First-principles data

Within RPBE//r2SCAN+rVV10, the reaction LaH2* + F* + H2(g) → LaH3* + HF(g) at a top La atom (originally bonded to 9 F) on LaF3(0001) (1.33 nm² cell) (remark: not checked against measurements) is found to have a reaction energy ΔE for taking up the ligand of 1.99 eV.